DFT results

| Formula | System | Functional | Remark | In 3d5/2 BE (vs. E_vac of the adsorbate-free surface, one-point calibration to experiment) [eV] |
|---|---|---|---|---|
| clean amorphous InGaZnO4 surface | surface In atom (bonded to 4 O, and to C of the adsorbate; 1.1 Å below the adsorbate-free surface's top heavy atom) beside intact adsorbed AlMe3, coverage 0.86 per nm² | r²SCAN ΔSCF on r²SCAN+rVV10 geometries | its lab check passed, but had no case like this; one small patch, and a learned potential made the glass; its calibration, in a metal, may not carry over; at best metastable, as a reacted form is lower | 450.37 |